Computed values

formula  system  functional  remark  initial-state Ga 1s binding-energy shift (relative to its element's mean in the defect-free film) [eV]  initial-state Ga 1s binding-energy shift (relative to the same atom without the defect) [eV]
InGaZnO₄ (amorphous, quench rate = 270 K/ps)  Ga atom (bonded to 4 O; to 5 O without the defect; 2.34 Å from the defect) at an O vacancy holding one H (charge -1; as H on metal; the missing O was bonded to 2 In and 2 Ga; nearest metals Ga at 1.8 Å, Ga at 2.3 Å, In at 2.5 Å, Zn at 3.4 Å and In at 3.5 Å)  DFT (r2SCAN)  not checked against measurements; a learned potential made the glass; the structure isn't a minimum in HSE06; it may ionize in a larger cell; metals trap two of the electrons, and in HSE06 such forms are almost never as stable as charge +1; includes a lasting rearrangement of the glass; without the cell's charged background, about 0.2 eV higher per unit of positive charge; with the core hole its sign may differ  0.08  -0.21